Simulation summary

Q: What does ωB97M-V//r2SCAN+rVV10 give for the reaction [C6H6N]* + HfCp(NMe2)3 → NMe2* + [C6H6N]Hf(C5H5)(NMe2)2 (HfCp(NMe2)3 = (cyclopentadienyl)tris(dimethylamido)hafnium) at a full inhibitor layer of aniline (bound by aniline + OH* → C6H6N* + H2O; 4.2 per nm²) on OH-terminated amorphous HfO<sub>2</sub> (6.7 OH nm⁻²) (lateral cell area: 1.19 nm²) (remark: not checked against measurements; from a constrained structure, not a true saddle; one patch of a glass that a learned potential made)?
A: The ΔE‡ relative to the separated reactants is 2.62 eV and the reaction barrier from the adsorbed state is 3.47 eV.

Task: estimate the optB88-vdW//r2SCAN+rVV10 result for the reaction [C2H3O2]* + Ru(chd)(CO)3 → [C2H3O2]Ru(chd)(CO)2* + CO (Ru(chd)(CO)3 = tricarbonyl(1,3-cyclohexadiene)ruthenium) at a full inhibitor layer of acetic acid (bound by AcOH + OH* → C2H3O2* + H2O; 0.7 per nm²) on methylated amorphous SiO2 (a model of SiOCH), with 2.8 Si-CH3 and 1.4 OH per nm² (1.45 nm² cell) (remark: not checked against measurements; an unconfirmed saddle; one patch of a glass that a learned potential made; the slab may have a lower form).
Answer: ΔE‡ relative to the separated reactants 1.05 eV and reaction barrier from the adsorbed state 1.82 eV